Calculated properties

DFT (PBEsol) predicts that HfVTi$_2$N$_4$ in Cmmm, no. 65 has a ΔE$_f$ of -1.70 eV per atom.
HSE06 hybrid DFT predicts that TiCuAg in I4mm, no. 107 has a ΔE$_f$ of 0.03 eV per atom.
r2SCAN meta-GGA predicts that Pd$_3$CuIn$_2$ in P4/mmm, no. 123 has a ΔE$_f$ of -0.44 eV per atom.
MACE-MPA-0 (machine-learned potential) predicts that MgCd2Hg2Se5 in I-4m2 has a ΔE$_f$ of -0.59 eV per atom.
r2SCAN meta-GGA predicts that Ru2AlSi in Fm-3m has a ΔE$_f$ of -0.76 eV per atom.
r2SCAN meta-GGA predicts that ordered Ga$_{1.5}$Al$_{0.5}$AsN in P3m1, no. 156 has a ΔE$_f$ of -0.22 eV per atom.
AM05 predicts that Ca2CdC3N6 in C2/m has a ΔE$_f$ of -0.61 eV per atom.
PET-MAD-S 1.6 (machine-learned potential) predicts that ordered CaSn$_{0.5}$Ge$_{0.5}$P$_2$ in I-4, no. 82 has a ΔE$_f$ of -0.63 eV per atom.
DFT (PBEsol) predicts that HfAuIn in F-43m, no. 216 has a ΔE$_f$ of -0.46 eV per atom.
HSE06 hybrid DFT gives LaTi2CoIr in Cmcm a ΔE$_f$ of -0.42 eV per atom.
DFT-LDA gives ordered La$_3$N$_2$Te$_{0.5}$S$_{0.5}$ in C2/m, no. 12 a ΔE$_f$ of -1.69 eV per atom.
RPA@r²SCAN predicts that TiGe$_2$ in I4/mmm, no. 139 has a ΔE$_f$ of -0.20 eV per atom.
SevenNet-0 (machine-learned potential) gives Ta$_2$V$_4$CN$_2$ in C2, no. 5 a ΔE$_f$ of -0.80 eV per atom.
HSE06+D3(BJ) predicts that TiVBr6 in P-31m has a ΔE$_f$ of -1.54 eV per atom.
PET-MAD-S 1.6 (machine-learned potential) predicts that FrCs$_3$Br$_4$ in Cmmm, no. 65 has a ΔE$_f$ of -2.09 eV per atom.
DFT (PBEsol) gives PbGeTe$_4$ in I422, no. 97 a ΔE$_f$ of -0.03 eV per atom.